HfZnCuLiS₄ (P222, No. 16) (+1% uniaxial deformation along [010]) was studied in HSE06, where its a-axis lattice constant equals 5.392 Å, its cell length b equals 5.568 Å, its unit cell dimension c equals 5.529 Å, its D_calc equals 4.428 g cm⁻³, its average distance from each atom to its closest neighbor equals 2.368 Å and its minimum distance from Li to its nearest neighbors equals 2.405 Å.